First-principles data

self-trapped holes (a peroxide at charge +2) in amorphous In-Ga-Zn oxide (In:Ga:Zn = 1:4:1), on atoms within a few Å of an O site at the top of the valence band, originally bonded to Ga at 1.83 Å, Ga at 1.84 Å, Zn at 1.96 Å, Fermi level at the conduction band minimum, against the perfect film by HSE (remark: a learned potential made the glass; not checked against measurements, and a related check on crystals missed; one site in one model) -> energy required to form the defect in charge state +2 3.78 eV
splitting of surface-bound SiH2SiH2 into 2 surface-bound SiH2 fragments on silicon-terminated Mo5Si3(110) by optB88-vdW//rev-vdW-DF2 (remark: the same calculation in rev-vdW-DF2 missed its lab check; the saddle has no imaginary mode on a rigid slab) -> activation energy from the adsorbed reactant 0.37 eV
diamond-structure Ge (Fd-3m) in which In replaces 1.56% of the atoms (N_In = 6.8×10²⁰ cm⁻³), periodic array of neutral dopants, at the undoped r2SCAN lattice, no spin-orbit coupling, conduction band edge taken at L by r²SCAN (remark: not checked against measurements) -> relative band velocity at EF (doped/undoped, with the dopant-array band-folding correction) 0.99, Fermi-surface spectral weight of the unfolded band 87 %, proportion of the band's wavefunction weight on In sites at E = EF 4.7 %, projected weight of the undoped band on the atom to be replaced, at the Fermi surface 1.6 %
bare TiN(100), C atom (bonded to H and 2 C, and to Ti of the surface) of intact adsorbed (benzene)(1,3-cyclohexadiene)ruthenium, coverage 0.86 per nm² by r2SCAN ΔSCF on r2SCAN+rVV10 geometries (remark: not checked against measurements; partly dissociated, with a bond stretched by over 18%) -> core-level C 1s binding-energy shift (relative to C bonded to H, 2 C and Ru in gaseous Ru(C6H6)(chd), 1.41, 1.42 and 2.24 Å from its heavy neighbours, after adding the adsorbate-free surface's work function) -3.06 eV, initial-state part of the C 1s shift (relative to C bonded to H, 2 C and Ru in gaseous Ru(C6H6)(chd), 1.41, 1.42 and 2.24 Å from its heavy neighbours, after adding the adsorbate-free surface's work function) -0.74 eV, final-state (screening) part of the C 1s shift (relative to C bonded to H, 2 C and Ru in gaseous Ru(C6H6)(chd), 1.41, 1.42 and 2.24 Å from its heavy neighbours, after adding the adsorbate-free surface's work function) -2.32 eV
Co_i in amorphous CaMgSi2O6, charge +2, mean over cells by r²SCAN (remark: a learned potential made the glass) -> Bader charge of Co at the start of migration 1.34 e, net spin moment at the start of migration 3 Bohr magnetons, distance from Co to its nearest atom at the start of migration 1.91 Å, lattice strain energy of the amorphous network before the migration jump 3.40 eV
the gas-phase dissociative electron attachment e⁻ + TeCl(OEt) → TeCl⁻ + OEt by PBE0-D3(BJ)//ωB97X-D3(BJ) (remark: not checked against measurements; a structure keeps a stray imaginary mode) -> 0 K thermochemical limit for the reaction -0.19 eV
one Fe atom on a free-standing pristine ZrS2 monolayer with the octahedral 1T structure, where it lands, in a periodic sheet of 48 atoms by HSE06+rVV10 on r2SCAN+rVV10 geometries -> HOMO level, with the atom-side vacuum level as zero -5.78 eV, bottom empty electronic level, measured from the vacuum level on the side where the atom sits -4.82 eV
monoclinic (P21/c) Hf0.5Zr0.5O2 with Ce on 12.5% of the cation sites, stress-free, one quasi-random Hf14Zr14Ce4O64 cell by r2SCAN+rVV10 -> density (ρ) 7.789 g cm⁻³, effective frequency of the polar phonons 331 cm^-1
wurtzite ZnO co-doped with Na (16.7% of cation sites) and Ga (16.7% of cation sites), stress-free, one quasi-random Zn32Na8Ga8O48 cell by GGA-PBEsol (remark: not checked against measurements) -> a-axis lattice parameter 3.281 Å, unit-cell dimension along the c axis 5.250 Å
SiO2 on Si0.5Ge0.5(001) strained to Si, O atom (bonded to 2 Si at 1.62 to 1.65 Å with an angle of 134°; 3.0 Å from the defect's centre; 1.4 Å into the amorphous SiO2 from the interface) at a Si dangling bond (backed by two Si and one Ge, a centre of the Pb family) with B in place of the Si (charge 0; 1.2 Å into the Si0.5Ge0.5 from the interface) in a stack by HSE (remark: one small model of the interface; the alloy is an ordered stand-in) -> ground-state intrinsic atomic orbital charge q_IAO of O -0.91 e
copper (Cu) [Fm-3m], freestanding 0.72-nm-thick (100)-oriented thin film, 4 atomic layers, with 7.8 F atoms/nm² adsorbed in an ordered layer on the top face by r²SCAN -> electronic density of states D(EF) per atom of the conducting material 0.266 states/(eV atom)
cyclo[C(CHCH3)CHCHCHCH] adsorbed on Si-terminated CoSi2(111) by rev-vdW-DF2 (remark: this method missed its lab check on binding energies) -> ΔG_ads (harmonic approximation, 200 °C, 10 Pa) -0.22 eV, ΔG_ads (harmonic approximation, 300 °C, 10 Pa) 0.07 eV, ΔG_ads (harmonic approximation, 400 °C, 10 Pa) 0.37 eV
Pbcn SnO2 (110) slab model (α-PbO2 prototype, 4 cation layers, no substrate), indexed on a 4.7 × 5.7 × 5.2 Å cell, bare by r2SCAN+rVV10 (remark: the same calculation in HSE06 missed its lab check; the k-mesh can miss a band edge) -> ionisation energy I from bulk Ev (mean of top and bottom faces) 7.92 eV
gas-phase dissociative ionization e⁻ + ScH(NHMe)2 → ScH(NHMe)⁺ + NHMe + 2 e⁻ by B2GP-PLYP-D3(BJ)//ωB97X-D3(BJ) (remark: not checked against measurements) -> 0 K thermochemical limit for the reaction 10.12 eV
Ru(0001) (clean surface), reaction HfCp(NMe2)3 → C11H22HfN3* + H* (by C-H scission; HfCp(NMe2)3 = (cyclopentadienyl)tris(dimethylamido)hafnium) at a full inhibitor layer of 1,3-dimethylimidazol-2-ylidene (bound by IMe → C5H7N2* + ½ H2; 3.8 per nm²), less one molecule per cell,, 1.57 nm² cell, gas at 10 Pa by transition-state theory on rev-vdW-DF2//r2SCAN+rVV10 (remark: not checked against measurements; a product has no bond to the surface, and might desorb; with estimated vibrations) -> log10 kr (reverse reaction, kr in s⁻¹) at 250 °C 9.0
the gas-phase dissociative ionization e⁻ + SiFI → SiF + I⁺ + 2 e⁻ by r2SCAN-D4//ωB97X-D3(BJ) (remark: not checked against measurements) -> 0 K thermochemical limit for the reaction 13.52 eV
hydroxylated (-111) surface of monoclinic ZrO2, with 4.5 bridging OH groups per nm², reaction O-H* + Ru(dmbd)(CO)3 → O-Ru(CO)3(dmbd·H)* (Ru(dmbd)(CO)3 = tricarbonyl(2,3-dimethylbutadiene)ruthenium), 1.33 nm² cell, gas at 10 Pa by transition-state theory on r2SCAN+rVV10 (remark: this method missed its lab check on sticking probabilities; a higher saddle may lie on the way; a lower path may exist; with estimated vibrations) -> log₁₀ of the Arrhenius prefactor for the surface reaction starting from the adsorbed state, in s⁻¹, at 250 °C 10.7, log10 of the rate constant from the adsorbed state in s⁻¹ at 250 °C -3.5
gas-phase dissociative ionization e⁻ + SiMe(NEt2) → Si(NEt2) + CH3⁺ + 2 e⁻ by PBE0-D3(BJ)//ωB97X-D3(BJ) (remark: not checked against measurements) -> 0 K thermochemical limit for the reaction 12.96 eV
O vacancy near the interface of monoclinic HfO2(001) on amorphous SiO2, 0.5 Å into the monoclinic HfO2 from interface 2, at a site bonded to 2 Hf + 1 Si, Fermi level at the VBM of monoclinic HfO2, against O2 molecules by HISS (remark: one site in one model; includes a wider rearrangement of the stack; not checked against measurements) -> formation energy of the +2 charge state -1.31 eV, formation energy of the +1 charge state 2.47 eV
the aqueous cleavage of the Si-Br bond of Si(SiH3)3-Br (a cluster model of silicon after a halogen's etch) by water (helped by NH4⁺), 3 further explicit waters, etchant at 1 mol/L, associative path by LC-ωPBE-D3(BJ)/SMD//B3LYP-D4 (remark: this method missed its lab check) -> ΔG‡ at 25 °C (maximum rise in G from the reactants or any prior minimum) 37.7 kJ/mol, log₁₀(k_TST/s⁻¹) per bond (25 °C, [etchant] = 1 M) 6.2
product complex of the gas-phase reaction Hf(CH3O)3Cp + SiH3OH → Hf(OSiH3)(CH3O)2Cp + CH3OH, singlet; second reactant: a molecular model of a lone silanol, in its smallest model; surface modeled: silica by ωB97X-D3(BJ) -> r(Hf–O) of the scissile bond 2.40 Å, Mayer bond order of the Hf–O bond broken in the reaction 0.34, r(H–O) of the scissile bond 3.31 Å, Mayer bond order of the H–O bond broken in the reaction 0.00, Hf–O separation for the bond created by the reaction 2.01 Å, Mayer bond order for the hafnium–oxygen bond established in the course of the reaction 0.84
oxidative attack of H2O2 together with NH3 on the Si–Si bond of the silicon model cluster Si(SiH3)F2-SiH3 in water, 3 further explicit waters, etchant at 1 mol/L, its parts already together, multistep oxidation by r2SCAN-D4/SMD//B3LYP-D4 (remark: this method missed its lab check) -> reactant-complex free energy at 25 °C, referenced to the free reactants 20.7 kJ/mol, Gibbs free energy of the first transition state (Si-O bond formation and H transfer) relative to the separated reactants at 25 °C 16.3 kJ/mol, ΔGIM relative to the sum of the isolated reactants (adduct intermediate, T = 25 °C) -16.4 kJ/mol, TS2 free energy at 25 °C referenced to infinitely separated reactants (Si-O bond making, Si-Si and O-O bond breaking) -22.9 kJ/mol, Gibbs free energy change from the separated reactants to the product complex at 25 °C -554.3 kJ/mol
the gas-phase dissociative electron attachment e⁻ + TaF5(py) → TaF4(py) + F⁻, py: pyridine by r2SCAN-D4//ωB97X-D3(BJ) (remark: not checked against measurements) -> 0 K thermochemical limit for the reaction 3.08 eV
wurtzite AlN with Sc on 41.7% of the cation sites, (0001) film at -3% biaxial strain, one quasi-random Al28Sc20N48 cell, uniform polarization reversal through the layered hexagonal structure by r²SCAN -> ½ΔP on switching, c-axis component 124.1 μC/cm2
amorphous multicomponent oxide with In, Ga and Zn cations in a mole ratio of 4:2:3, Ga atom (bonded to 5 O at 1.83 to 2.01 Å), defect-free, quenched sample 5 by LAK on r2SCAN geometries (remark: such values missed their lab check; a learned potential made the glass) -> C_Q(⁷¹Ga) 9.1 MHz
fluorinated anatase TiO2(101), with 10.3 F per nm², reaction Ti* + 4 F* + 3 HCl(g) → Ti vacancy + TiFCl3(g) + 3 HF(g) at a top Ti atom (originally bonded to 4 O and 2 F), 1.16 nm² cell by r2SCAN+rVV10 (remark: this method missed its lab check on which materials etch) -> net reaction energy per atom removed 4.27 eV
reaction Rh(Me-amd)(CO)* → Rh(CO)* + Me-amd* on Al/Rh-terminated RhAl(110), Me-amd: N,N'-dimethylacetamidinate by r2SCAN+rVV10//rev-vdW-DF2 (remark: this method puts whole depositions too far uphill) -> reaction energy with each species adsorbed separately 0.39 eV
gaseous TaOI2⁻, triplet, anion of: diiodooxotantalum by ωB97X-D3(BJ) (remark: a ground state's spin is unsure) -> Hirshfeld charge on Ta 0.19 e, Hirshfeld charge on O -0.48 e, per-atom I Hirshfeld charge -0.36 e, Ta Hirshfeld spin population 1.82, O Hirshfeld spin population -0.02, Hirshfeld ρs per I atom 0.10
baddeleyite-type hafnia, defect pair of N at the O position and an interstitial H atom, in its lowest form at each charge by DD-r2SCAN (remark: the pair may not be bound; not checked against measurements) -> algebraically smallest eigenvalue of Pij, the elastic dipole tensor, in the -2 charge state with EF at the valence-band edge (positive if the crystal expands) 0.8 eV, middle eigenvalue of the elastic dipole tensor, charge state -2, EF at the valence band maximum (positive for lattice expansion) 6.2 eV, highest elastic dipole principal value for the defect with charge -2, Fermi level at the top of the valence band (expansion positive) 16.2 eV
the aqueous cleavage of the Sn-O bond of Sn(OH)3-OSi(OH)3 (a cluster model of a silicate of Sn) by H2O2 (keeping its O-O bond), 3 further explicit waters, etchant at 1 mol/L, a path on which the metal first binds the new group by LC-ωPBE-D3(BJ)/SMD//B3LYP-D4 (remark: this method missed its lab check; the metal has fewer neighbors than in many solids, so may react far more easily than its film; the metal may hold too few waters; ωB97M-V's barriers on metals are below measured ones; forms with a further bridge, which can be much lower, were left out) -> ΔG‡ at 25 °C (maximum rise in G from the reactants or any prior minimum) 54.4 kJ/mol, log₁₀(k_TST/s⁻¹) per bond (25 °C, [etchant] = 1 M) 3.3
adsorbed NH3 + adsorbed Br → adsorbed NH2 + adsorbed HBr on Si-terminated TaSi2(10-12) by rev-vdW-DF2 -> N-H bond length in the transition state (breaking bond) 1.74 Å, r(H···Br) of the newly forming bond in the transition structure 1.51 Å, absolute value of the transition-state imaginary frequency, frozen slab 208 cm^-1, net Bader charge of the adsorbate at the transition state -0.73 e, ΔE_ZPE‡ for the forward reaction -0.18 eV
InGaZnO4 (amorphous, bare surface), surface O atom (bonded to Ga and In, and to Al of the adsorbate; 0.3 Å below the adsorbate-free surface's top heavy atom) beside intact adsorbed AlCl3, coverage 0.86 per nm² by PBEsol ΔSCF on r2SCAN+rVV10 geometries (remark: its lab check passed, but had no case like this; one small patch, and a learned potential made the glass) -> O 1s core-electron binding energy (CEBE) from the adsorbate-free substrate's vacuum level on a scale anchored to one measured line 536.62 eV, ΔEB(O 1s) relative to the substrate line 0.53 eV